Computed values

With WC, we obtain for Mg2PdO4 (space group Cmmm) a calculated min. direct gap of 1.717 eV.